Compound  Symmetry  Case  Theory  Remark  Electron affinity χ [eV]
potassium lithium bromide (K2Li3Br5)  C2/m, No. 12  (0 1 0)-oriented surface, 8.4 Å film  hybrid DFT (HSE06)  -  1.70
barium zinc antimonide (BaZn2Sb2)  P-3m1, No. 164  (11-20)-oriented surface, 9.1 Å film  DFT (PBEsol)  -  2.95
NiSeO3(1 0 0) surface  Pnma, No. 62  5.8 Å film  HISS  not the ground state  3.80
tin oxide (Sn3O4)  P21/c, No. 14  atomically thin sheet, 2 layers  HSE06+D3  -  2.76
Ba2HgO2Br2(0 1 0) surface  C2/m, No. 12  4.2 Å film  DFT (r2SCAN)  -  2.14
H2MnOCl2  Pnma  (100) surface, 13.3 Å film  N12  -  4.00
CsLiMgS2  I-4m2  (100) surface, 4.2 Å film  HSEsol  -  1.41
K2OsBr6  C2/m  (001) surface, 11.9 Å film  DFT (r2SCAN)  -  5.00
MnFe2F8  I-42m  (101) surface, 8.7 Å film  LDA+U  not the ground state  7.32
Rb2MgHF3(1 0 0) surface  Immm, No. 71  4.0 Å film  HISS+SOC  -  0.49
Ga3Al2P4Sb(0 1 0) surface  Imm2, No. 44  7.9 Å film  DFT (r2SCAN)  -  4.14
BaPb2C2O6F2  R-3m, No. 166  atomically thin sheet, 3 layers  SCAN  -  1.08
SrRhO6At(11-20) surface  P312, No. 149  5.4 Å film  SCAN+rVV10  -  4.52
Al3AsSb2  P63mc  (10-10) surface, 11.0 Å film  rSCAN  -  4.03
tin platinum selenide (SnPtSe4)  -  atomically thin sheet  DFT (r2SCAN)  -  4.72
monoclinic RuP4(0 1 0) surface  -  4.7 Å film  hybrid DFT (HSE06)  -  4.79
Sc3GaAlN5  Imm2  (010) surface, 6.6 Å film  vdW-DF-cx  -  3.12
K2LiGaAs2  Cmce  (110) surface, 4.8 Å film  HISS  -  1.74
lanthanum platinum selenide (La2PtSe)  P63/mmc, No. 194  (11-20)-oriented surface, 4.1 Å film  DFT (r2SCAN)  -  3.12
lithium uranium oxide (Li4UO5)  I4/m, No. 87  (1 1 0)-oriented surface, 18.9 Å film  DFT (r2SCAN)  -  3.40
lithium silver molybdenum oxide (LiAgMoO4)  I-4, No. 82  (1 0 0)-oriented surface, 7.6 Å film  DFT (PBEsol)  -  4.06
Cd3HgS4  Pmn21  (110) surface, 10.8 Å film  hybrid DFT (HSE06)  -  4.15
Nb2Sn3S6Se4  Cm, No. 8  atomically thin sheet, 2 layers  rev-vdW-DF2  doubtful  5.67
In2SnO5  Cmcm  (001) surface, 10.5 Å film  HSE12  -  4.43